Compound & Symmetry & Case & experiment & Functional & Remark & Result \\
\hline
CdZnSnO₄ & Imma & (010) biaxial strain, ε = +0.8% & - & PBEsol & - & calculated band gap 0.4 eV \\
alpha-ZrSi & Pnma & - & - & r2SCAN & - & density of states within about 0.4 eV of the Fermi level 0.279 states/eV per atom \\
PbHgO₂ & Pmma & - & - & PBE & doubtful & lattice constant c 5.553 Å \\
In4Se3S & Pm-3m & +3% uniaxial strain along [111], other dimensions held & - & r2SCAN & - & density of states within about 0.2 eV of the Fermi level 0.488 states/eV per atom; uniaxial stress, positive in tension 2.259 GPa \\
Ti₂SiGe₃ & C2 & uniaxially strained by +0.5% along [001] & - & r2SCAN & - & volume 15 Å³ per atom \\
γ-Sn₃N₄ & - & external pressure of 3 GPa & Sn3N4 (γ, spinel, Fd-3m) at ambient pressure: band gap 1.6 eV (direct, approximate) & HSE06@PBE & - & calculated smallest direct gap 1.715 eV \\
ZrSi₆C₄Ge₃ & R3m & - & - & LDA & - & energy of formation 0.1 eV per atom \\
CaSO₄ & F4̄3m & external pressure of 2 GPa & - & SCAN & - & calculated smallest direct gap 5.743 eV \\
PtZrTiS₆ & - & 2D form, +3% in-plane biaxial strain & - & GFN1-xTB (tight binding) & - & energy relative to the unstrained cell 12.69 meV/atom; mean in-plane stress, positive in tension 1.776 N/m \\
B2 NiMn & - & - & - & r2SCAN & - & net moment 2.4 μB per atom \\
HfSeO & - & 2D form & - & rVV10 & doubtful & electron affinity 2.7 eV \\
antifluorite Ca₂Ge & - & - & - & LDA & - & energy of formation -0.6 eV per atom \\
SnSSe & - & 2D form & - & GLLB-SC & - & calculated smallest direct gap 2.323 eV \\
YTiFe4 & F-43m & - & - & r2SCAN & doubtful & net moment 1.1 μB per atom \\
CoCu₅ & P3̄m1 & - & - & PBEsol & - & density 9.322 g/cm³; mean distance to the nearest neighbour 2.502 Å; lattice constant a 2.502 Å; lattice constant c 12.38 Å; mean distance from the Co site to its 12 nearest neighbours 2.503 Å \\
Pd₃Nb₂Se₈ & Pbam & - & - & PBEsol & - & lattice constant a 10.75 Å; lattice constant b 15.05 Å; lattice constant c 3.546 Å; density 6.579 g/cm³; mean distance to the nearest neighbour 2.467 Å; shortest distance from Pd to its first shell of neighbours 2.423 Å \\